Compound & Symmetry & Case & Method & Remark & Result \\
\hline
gas-phase ion-pair formation e⁻ + Si(nPr) → Si⁻ + nPr⁺ (rearranged) + e⁻ & - & - & r2SCAN-D4//ωB97X-D3(BJ) & not checked against measurements & thermodynamic threshold energy at 0 K 8.38 eV \\
gas-phase ion-pair formation e⁻ + IrCp(NCMe) → Ir(NCMe)⁺ + Cp⁻ + e⁻ & - & NCMe: acetonitrile & ωB97M-V//ωB97X-D3(BJ) & not checked against measurements; far from the other functionals & thermodynamic threshold energy at 0 K 8.36 eV \\
amorphous oxide with a metal composition of In:Ga:Zn = 4:2:3 & - & Zn atom (bonded to 4 O; 2.47 Å from the defect) at interstitial H (charge -1; as a hydroxyl; nearest metals Zn at 2.5 Å, Zn at 2.5 Å, In at 2.6 Å, In at 2.9 Å and In at 3.0 Å) & DFT (r2SCAN) & such values missed their lab check; a learned potential made the glass; it may ionize in a larger cell; metals trap two of the electrons, and in HSE06 such forms are almost never as stable as charge +1 & QCC C_Q for Zn-67 -15.3 MHz; quadrupole asymmetry parameter η 0.61 \\
monoclinic zirconia & P2$_1$/c & carbon atom occupying an oxygen lattice site (C$_{O}$), charge +2, spin 1, on the O site with 3 Zr at a mean 2.09 Å, about C1 symmetry, nucleus: C with 1 O at 1.32 Å and 3 Zr at 2.37 to 2.44 Å, part of the defect and with the most spin & hybrid DFT (HSE06) & this charge is never the stable one; the ground state is unsure & principal ¹³C hyperfine coupling constant of smallest magnitude 3.46 MHz; principal ¹³C hyperfine coupling constant of intermediate magnitude 92.2 MHz; A(¹³C) principal value (largest in magnitude) 101 MHz; core-polarization correction to the ¹³C Fermi-contact hyperfine coupling -66.8 MHz \\
extra H atom at an interstitial site in a stack of amorphous HfO$_2$ between TiN(001) electrodes & - & interface 1, 1.6 Å from the electrode's surface plane, 8.6×10¹³ /cm² & DFT (r2SCAN) & one site in one model; includes a wider rearrangement of the stack; not checked against measurements & formation energy at the Fermi energy of the electrode, using the H$_2$ molecule as the chemical potential reference -0.65 eV \\
a-GaZnO (Ga:Zn = 1:1) & - & O vacancy (charge +1; the missing O was bonded to 2 Ga and 1 Zn; nearest metals Ga at 1.7 Å, Ga at 1.9 Å, Zn at 2.6 Å, Zn at 2.8 Å and Ga at 3.3 Å) & hybrid DFT (HSE06) & not checked against measurements; a learned potential made the glass; it may ionize in a larger cell & energy relative to the average of the two neighboring charge states (positive if this form is never stable) 0.97 eV \\
wurtzite AlN alloyed with Li and Si at 8.33% and 16.7% of the cation sites, respectively & - & σ = 0, single SQS configuration, Al$_{36}$Si$_8$Li$_4$N$_{48}$ & r2SCAN+rVV10 & - & √(C$_{33}$^D/ρ) 11.05 km/s \\
bare Si(001) slab with the (2×1) reconstruction & - & band of the Ge-B stretch of BH2 bonded to two Ge (mixed with the skeletal bend at GeH bonded to B, Ge and two Si; the higher in wavenumber of 2 such; one mode per cell) at the reacting site after the step BH3(g) → BH2* + H* (at the two atoms of one dimer (bare Ge and bare Ge)), cell covering 2.4 square nanometres & DFT-PBEsol & the product may have lower forms & ν̃_harm 581 cm-1 \\
nickel monoaluminide (NiAl) & Pm$\bar{3}$m & diffusion of interstitial boron & DFT (r2SCAN) & not checked against measurements; one hop wasn't confirmed by a DFT saddle, so a barrier may be higher; a lower path may have been missed & migration energy for three-dimensional diffusion excluding zero-point energy 0.25 eV; E$_m$ (3D diffusion, with ZPE) 0.22 eV \\
amorphous InGaZnO$_4$ with a low mass density of 5.53 g cm⁻³ & - & O atom (neighbours Ga at 1.82 Å (which has 3 O), Zn at 1.98 Å (4 O), In at 2.14 Å (5 O); 2.84 Å from the defect) at an O vacancy (charge +1; the missing O was bonded to 1 In and 2 Ga; nearest metals Ga at 1.7 Å, In at 2.2 Å, Ga at 2.5 Å, Zn at 3.0 Å and Ga at 3.5 Å) & DFT (r2SCAN) & a learned potential made the glass; it may ionize in a larger cell; this form is never the stable one in HSE06 & site-projected s spin magnetisation (PAW sphere) 0.004 electrons; spin-up minus spin-down p occupancy of the atom's PAW sphere 0.062 electrons \\
fluorinated wurtzite ZnO(0001), with 5.6 bridging F per nm², after adsorbing 7.4 HF per nm² & - & 1.08 nm² cell & HSE06//r2SCAN+rVV10 & a rebuilt layer, which a real surface needn't reach; the polar slab has an unscreened field & HOMO level of the slab's upper half relative to vacuum -7.51 eV; local LUMO energy in the slab's upper half (vacuum level as zero) -3.33 eV \\
SiHMe3 adsorbed on amorphous HfO2 with 6.7 OH per nm² & - & 0.84 intact molecules per nm² & r2SCAN+rVV10 & one small patch, and a learned potential made the glass & energy cost of deforming the surface to its adsorbed geometry 0.06 eV; deformation energy of the adsorbate 0.05 eV; interaction energy of adsorbate and substrate frozen in their adsorbed geometries -0.86 eV; non-local van der Waals contribution to the adsorption energy -0.42 eV \\
organosilicate glass (SiCOH) with CH2 as a quarter of its bridges (modelled as Si32C16O48H32) & - & reaction Si-O + H2O → Si-OH + H-O of one molecule with one Si-O bond, at one 1.63 Å bond picked for a low transition state, with the attacked Si bonded to 4 O, and the leaving O to 2 Si at an angle of 134° to the bond & r2SCAN+rVV10 & the glass is a bond-switching model & calculated zone-centre energy gap of the cell prior to the molecule's arrival 5.43 eV; calculated E$_g$(Γ) of the cell in the reactant complex 5.43 eV; calculated band gap E$_g$ at Γ for the transition structure 5.33 eV; calculated product-state energy gap of the cell at the Gamma point 5.30 eV \\
amorphous In-Ga-Zn oxide (In:Ga:Zn = 1:2:1) & - & In atom (bonded to 6 O; 3.68 Å from the defect) at an O vacancy (charge 0; the missing O was bonded to 3 Ga; nearest metals Ga at 1.6 Å, Ga at 1.8 Å, Ga at 2.4 Å, Zn at 2.7 Å and Ga at 3.5 Å) & DFT (r2SCAN) & such values missed their lab check, which had only other elements; a learned potential made the glass & ¹¹⁵In NMR quadrupolar coupling parameter C_Q 195 MHz; quadrupole asymmetry parameter η 0.55 \\
inward diffusion of O at the Rh(111) surface & - & 1.8 O atoms/nm², from its most stable site on the surface to that up to 2.15 Å deep & rev-vdW-DF2 + harmonic transition-state theory & - & log₁₀(k/s⁻¹) at 200 °C -23.1; log₁₀(k/s⁻¹) at 300 °C -16.8; log₁₀(k/s⁻¹) at 400 °C -12.4 \\
MgCl$_2$(10$\bar{1}$4) surface & - & reaction MgI* + Cl* + HI(g) → MgI2* + HCl(g) at a top Mg atom (originally bonded to 5 Cl), simulation cell with a 1.56 nm² cross-section parallel to the surface & HSE06-D3(BJ)//r2SCAN+rVV10 & not checked against measurements & energy of reaction for ligand uptake -0.02 eV \\
adsorbed CH$_3$NC(CH$_2$)NCH$_2$ on Ru(10$\bar{1}$1) & - & - & RPBE//rev-vdW-DF2 & the same calculation in rev-vdW-DF2 missed its lab check & energy of formation from CH$_4$(g), NH$_3$(g) and H$_2$(g) 5.51 eV \\
gaseous WF3⁺ & - & singlet, cation of: tungsten trifluoride & ωB97X-D3(BJ) & a ground state's spin is unsure & harmonic wavenumber of normal mode 2 of 6 in order of increasing frequency 125 cm-1; harmonic wavenumber of normal mode 3 of 6 in order of increasing frequency 170 cm-1; harmonic wavenumber of normal mode 4 of 6 in order of increasing frequency 766 cm-1; harmonic wavenumber of normal mode 5 of 6 in order of increasing frequency 785 cm-1; harmonic wavenumber of normal mode 6 of 6 in order of increasing frequency 822 cm-1 \\
a-InGaO (In:Ga = 1:5) & - & O atom (bonded to 3 Ga; 3.75 Å from the defect) at interstitial H (charge +1; as a hydroxyl; nearest metals Ga at 2.3 Å, Ga at 2.4 Å, Ga at 2.5 Å, Ga at 2.8 Å and Ga at 3.4 Å) & LAK on r2SCAN geometries & such values missed their lab check; a learned potential made the glass; includes a lasting rearrangement of the glass & nuclear quadrupole coupling constant C_Q of ¹⁷O 5.77 MHz \\
HZO (HfZrO$_4$) & Pc & zirconium–oxygen divacancy (Va$_{Zr}$–Va$_{O}$), polar orthorhombic phase, Hf and Zr in alternate (001) planes, charge -1, spin 1/2, on the O site with 1 Hf and 2 Zr at a mean 2.11 Å, about C1 symmetry, nucleus: O with 2 Zr at 2.07 to 2.15 Å, 1 Hf at 2.19 Å and 1 O at 2.21 Å, 2.21 Å from the atom with the most spin & DD-PBE0 on HSE06 geometries & this charge is never the stable one & ¹⁷O Fermi contact term -50.9 MHz; ¹⁷O anisotropic HFCC A$_{aniso}$ (A∥ = A$_{iso}$ + 2A_aniso) -46.0 MHz; C$_Q$(¹⁷O) -3.97 MHz; Voronoi spin population of the atom 0.280 electrons \\
an O vacancy in a stack of amorphous SiO2 between Ru(0001) electrodes with 1.1 more O per nm² & - & 6.0 Å from the electrode's outer plane at interface 1, in the amorphous SiO2, at a site bonded to 2 Si, 10.5×10¹³ per cm² & LAK & one site in one model; unstable Bader basins & electrons donated by the defect to the electrode (Bader) 0.00 \\
bare TiN(100) slab & - & reaction [C4H10N]* + MoCl5 → Cl* + [C4H10N]MoCl4 at a full inhibitor layer of butylamine (bound by BuNH2 → C4H10N* + ½ H2; 5.6 per nm²), at a gas pressure of 10 Pa, in a 1.78 nm² simulation cell & transition-state theory on rev-vdW-DF2//r2SCAN+rVV10 & not checked against measurements; from a constrained structure, not a true saddle; in the adsorbed product the ligand only bridges to the surface; the top may be a constrained point on the way into the layer; with estimated vibrations & log10 of the reverse rate constant in s⁻¹ at 400 °C 6.0 \\
polar orthorhombic ZrO$_2$ with Ce substituting for 18.8% of the cations & - & stress-free, single Zr$_{26}$Ce$_6$O$_{64}$ special quasirandom structure, collective polarization reversal through the nonpolar tetragonal intermediate & DFT (r2SCAN) & the same calculation in r2SCAN+rVV10 missed its lab check; real films switch at far lower fields & forward intrinsic coercive field (maximum-slope estimate from the switching path) 3.7 MV/cm; intrinsic coercive field from max. dE/dP along the path, backward switching 3.7 MV/cm \\
corundum (alumina) & - & carbon atom occupying an aluminum lattice site (C$_{Al}$) & G₀W₀@r2SCAN + r2SCAN relaxation energies & an unsure finite-size correction; the host's gap may be too narrow; not converged with the cell's size; not checked against measurements & (4−/5−) thermodynamic transition level above the valence band edge 7.50 eV \\